Simulation summary

NaCl-type CHf, Bi-for-Hf substitution, 1 of 16 replaced / vdW-DF3-opt1 / ΔE_sub: 8.1 eV
Sc4SbS3 (P63/mmc), As substituting for Sb, 1 in 6 / PBEsol / ΔE_sub: -0.7 eV
NiV2Se6 (C2/m), Sn substituting for V, 1 in 6 / HSE06+D3(BJ) / ΔE_sub: 3.0 eV
MoTe8TiW2 (Pmm2), Sb-for-Ti substitution, 1 of 4 replaced / rVV10 / ΔE_sub: 2.9 eV
CaPtAl4 (P21/m), In substituting for Al (4-fold site), 1 in 16 / PBEsol / ΔE_sub: 0.7 eV
NiP2 (Pnnm), Co-for-Ni substitution, 1 of 8 replaced / MS1 (remark: doubtful: it includes the strain energy of another functional's geometry) / ΔE_sub: -0.6 eV
Co2Fe3Ni4Pt3 (Pm), Cu-for-Ni substitution (next to 4 Fe, 5 Ni and 3 Pt), 1 of 8 replaced / PBEsol / ΔE_sub: 0.2 eV
LaPd5P (P4/mmm), Ca substituting for La, 1 in 4 / r2SCAN+SOC / ΔE_sub: 0.2 eV
In4Ga4As7Sb (Pm), Pb substituting for In (site 4 of 4), 1 in 8 / SCAN+rVV10 (remark: doubtful: it includes the strain energy of another functional's geometry) / ΔE_sub: 1.3 eV
HgIn4P4S (R3m), Ga-for-In substitution (site 2 of 4), 1 of 16 replaced / PBEsol / ΔE_sub: -0.3 eV
rock-salt ZrN (Fm-3m), Ag substituting for Zr, 1 in 27 / rev-vdW-DF2 (remark: doubtful: it includes the strain energy of another functional's geometry) / ΔE_sub: 5.3 eV
Hf2V3Pt (R-3m), Zn substituting for Pt, 1 in 4 / MACE-MPA-0 (machine-learned potential) / ΔE_sub: 1.9 eV
Ga7P2As3Sb2 (P1), Be substituting for Ga (site 7 of 7), 1 in 14 / MACE-MPA-0 (machine-learned potential) / ΔE_sub: 0.2 eV
AgInNi4 (F-43m), Au-for-Ag substitution, 1 of 4 replaced / PBEsol (remark: not the ground state; doubtful) / ΔE_sub: -0.2 eV
Ag2Al4Ga (R-3m), Zn-for-Ag substitution, 1 of 8 replaced / r2SCAN+SOC (remark: doubtful: it includes the strain energy of another functional's geometry) / ΔE_sub: 0.3 eV
orthorhombic Cd2O4Sn, Ni-for-Sn substitution, 1 of 4 replaced / PBEsol / ΔE_sub: 3.5 eV
Ge11Si (C2), Ga-for-Ge substitution (site 1 of 6), 1 of 44 replaced / r2SCAN (remark: doubtful) / ΔE_sub: -0.1 eV
CaRh2Si2 (I4/mmm), Ge-for-Si substitution, 1 of 10 replaced / r2SCAN+SOC / ΔE_sub: 0.4 eV
Nb5Si3 (Fmmm), Mn-for-Si substitution (site 2 of 3), 1 of 12 replaced / PBEsol / ΔE_sub: 2.8 eV
GaBPSb (Cm), Se substituting for P (next to 1 B), 1 in 6 / MACE-MPA-0 (machine-learned potential) / ΔE_sub: 0.3 eV
PdAu9Ag2 (P4/mmm), Zn substituting for Au (site 3 of 4), 1 in 36 / PBEsol / ΔE_sub: -0.4 eV
Al12Sr (C2/m), Zn-for-Al substitution (site 3 of 3), 1 of 24 replaced / PET-OMat-S (machine-learned potential) / ΔE_sub: 0.0 eV
Cu2Yb (P6_3/mmc), Pd-for-Cu substitution (site 1 of 2), 1 of 24 replaced / HSE06 (remark: doubtful: it includes the strain energy of another functional's geometry) / ΔE_sub: -1.4 eV
Ge2Ni4Si2Ti3 (C2/m), Zn-for-Ni substitution, 1 of 12 replaced / PBEsol / ΔE_sub: 1.5 eV